r²SCAN run on Ag6Ga2Al3 (space group R-3m) finished: field gradient Vzz (Ga) = -3.70 ×10²¹ V/m², field gradient's asymmetry (Ga) = 0.00, quadrupole coupling size (Ga) = 15.3 MHz, highest NQR line (Ga) = 7.64 MHz
r²SCAN run on CeRhAs (space group Pnma, orthorhombic) finished: field gradient Vzz (Rh) = 15.9 ×10²¹ V/m², field gradient's asymmetry (Rh) = 0.31, field gradient Vzz (As) = -4.09 ×10²¹ V/m², field gradient's asymmetry (As) = 0.06, quadrupole coupling size (As) = 30.8 MHz, highest NQR line (As) = 15.4 MHz
r2SCAN+U run on FrGdW2O8 (space group C2/c, monoclinic) finished: field gradient Vzz (W) = 29.4 ×10²¹ V/m², field gradient's asymmetry (W) = 0.69
r2SCAN+U run on Li3MnSiO4(CO3) (space group P21/m) finished: field gradient Vzz (C) = 2.94 ×10²¹ V/m², field gradient's asymmetry (C) = 0.21
r2SCAN+U run on CdFe(SO4)2 (space group C2/m, monoclinic) finished: field gradient Vzz (Cd) = 4.87 ×10²¹ V/m², field gradient's asymmetry (Cd) = 0.94, field gradient Vzz (Fe) = 17.3 ×10²¹ V/m², field gradient's asymmetry (Fe) = 0.40, field gradient Vzz (S) = -0.72 ×10²¹ V/m², field gradient's asymmetry (S) = 0.97
r²SCAN run on Ca4Cu3In (space group Pmm2, orthorhombic) finished: field gradient Vzz (In) = 8.79 ×10²¹ V/m², field gradient's asymmetry (In) = 0.51, quadrupole coupling size (In) = 164 MHz, highest NQR line (In) = 26.8 MHz
r²SCAN run on CeFeSi-type GdTiGe finished: field gradient Vzz (Gd) = -5.10 ×10²¹ V/m², field gradient's asymmetry (Gd) = 0.00, quadrupole coupling size (Gd) = 157 MHz, highest NQR line (Gd) = 78.4 MHz, field gradient Vzz (Ti) = -0.62 ×10²¹ V/m², field gradient's asymmetry (Ti) = 0.12
r2SCAN+rVV10 run on Ag2HgSnS4 (space group I-42m, tetragonal) finished: field gradient Vzz (Ag) = -3.82 ×10²¹ V/m², field gradient's asymmetry (Ag) = 0.00, field gradient Vzz (Sn) = -0.38 ×10²¹ V/m², field gradient's asymmetry (Sn) = 0.00, field gradient Vzz (S) = 10.5 ×10²¹ V/m², field gradient's asymmetry (S) = 0.81